DFT results

Calculations on chalcopyrite GaAlAs2 in I-42d with r2SCAN yield a calculated Eg^dir of 1.788 eV.